At the ωB97M-V/C-PCM//B3LYP-D4 level, the aqueous reaction H2O + [PH(O)2(OPH(O)2)]²⁻ → [PH(O)2(OH)]⁻ + [PH(O)2(OH)]⁻ (1 M undissociated species in pure water, implicit solvent only) (remark: checked against only a few measurements; continuum solvation is poor at so high a charge) shows a free energy of reaction ΔGr (T = 25 °C) of -14.8 kJ mol⁻¹. At the DLPNO-CCSD(T)/CBS//B3LYP-D4 plus ωB97M-V/SMD solvation level, the conversion of NH3 + Mo(O)2(OH)(OMo(O)2(OH)) to Mo(O)2(OH)(NH2) + Mo(O)2(OH)2 in water (1 M undissociated species in pure water, implicit solvent only) (remark: checked against only a few measurements) shows a free energy of reaction ΔGr (T = 25 °C) of -4.5 kJ mol⁻¹. According to r2SCAN-D4/SMD//B3LYP-D4, the reaction of HF with Si(OH)3(OSiF3) in water to give SiF3(OH) and SiF(OH)3 (1 M undissociated species in pure water, implicit solvent only) (remark: checked against only a few measurements; the continuum hydrates HF too weakly) has a free energy of reaction ΔGr (T = 25 °C) of -37.2 kJ mol⁻¹. At the PBE0-D3(BJ)/SMD//B3LYP-D4 level, the reaction of HF with SiH(OH)2(OSiH3) in water to give SiH3(OH) and SiHF(OH)2 (1 M undissociated species in pure water, implicit solvent only) (remark: checked against only a few measurements; the continuum hydrates HF too weakly) shows a free energy of reaction ΔGr (T = 25 °C) of -29.6 kJ mol⁻¹. According to ωB97M-V/SMD//B3LYP-D4, the aqueous reaction H2O2 + SiH(SiH3)3 → H2O + Si(OH)(SiH3)3 (undissociated molecules at 1 mol/L in pure water, no explicit solvent) (remark: checked against only a few measurements) has a free energy of reaction ΔGr (T = 25 °C) of -391.8 kJ mol⁻¹ and an electronic reaction energy of -408.0 kJ mol⁻¹. At the LC-ωPBE-D3(BJ)/SMD//B3LYP-D4 level, the reaction of SiF3(CH3) with H2O2 in water to give SiF3(OCH3) and H2O (1 M undissociated species in pure water, implicit solvent only) (remark: checked against only a few measurements) shows a free energy of reaction ΔGr (T = 25 °C) of -305.1 kJ mol⁻¹. At the ωB97M-V/SMD//B3LYP-D4 level, the conversion of H2O2 + Ti(OH)3(OSi(OH)3) to Ti(OH)3(OOH) + Si(OH)4 in water (1 M undissociated species in pure water, implicit solvent only) (remark: checked against only a few measurements) shows a free energy of reaction ΔGr (T = 25 °C) of 2.3 kJ mol⁻¹ and an electronic reaction energy of 11.4 kJ mol⁻¹. At the ωB97M-V/SMD//B3LYP-D4 level, the reaction of HF with GeH2(OH)(SnH3) in water to give GeH2F(OH) and SnH4 (1 M undissociated species in pure water, implicit solvent only) (remark: checked against only a few measurements; the continuum hydrates HF too weakly) shows a free energy of reaction ΔGr (T = 25 °C) of -39.6 kJ mol⁻¹ and an electronic reaction energy of -30.4 kJ mol⁻¹.